First-principles data

We ran r²SCAN on ordered Mo₀.₇₅W₀.₂₅N [#187] (remark: without LO-TO splitting) and found that its highest zone-center phonon frequency is 596 cm-1.